{"formula": "Ti2NiAl", "sg": "I4/mmm", "case": "(100) surface plane, 10.3 Å slab", "xc": "DFT (LDA)", "electron work function [eV]": 4.13}
{"formula": "Ta5WC6", "sg": "C2/m", "case": "(110) surface plane, 8.9 Å slab", "xc": "r²SCAN+SOC", "electron work function [eV]": 3.85}
{"formula": "BaRh2GeP", "case": "slab cut parallel to the (100) plane, ca. 8 Å thick, outermost rhodium exchanged for iridium", "xc": "DFT-r2SCAN", "electron work function [eV]": 3.96}
{"formula": "AgAl", "sg": "Pmmn", "case": "(001) surface plane, 14.2 Å slab", "xc": "TM", "electron work function [eV]": 4.06}
{"formula": "Ba5ZnIn2", "case": "slab cut parallel to the (010) plane, ~7 Å thick, indexed on the ordered crystal's axes", "xc": "DFT (LDA)", "electron work function [eV]": 2.40}
{"formula": "Mg3Ga2Al", "case": "(010) film, about 7 Å thick ({001} on the underlying tetragonal axes), with Cd for the outermost Mg", "xc": "DFT-r2SCAN", "remark": "doubtful", "electron work function [eV]": 4.16}
{"formula": "ordered Mg0.8Zn0.2In", "sg": "P4/mmm", "case": "(110) surface plane, 8.9 Å slab", "xc": "r²SCAN+SOC", "electron work function [eV]": 4.03}
{"formula": "GdPd2Si", "sg": "Pnma", "case": "(100) surface plane, 3.7 Å slab", "xc": "DFT-PBEsol", "electron work function [eV]": 2.60}
{"formula": "tetrataenite (FeNi)", "case": "(110) surface plane, 3.5 Å slab", "xc": "DFT-PBEsol", "electron work function [eV]": 4.72}
{"formula": "TaSnS4", "sg": "P21/m", "case": "sheet, 2 layers", "xc": "r²SCAN+rVV10", "electron work function [eV]": 5.75}
{"formula": "ScAgAs2", "case": "(101) film, about 11 Å thick (on the ordered crystal's own axes)", "xc": "HISS", "electron work function [eV]": 3.43}
{"formula": "GdNiAl", "sg": "P-62m", "case": "(10-10) surface plane, 11.8 Å slab", "xc": "DFT-HSE06", "electron work function [eV]": 2.95}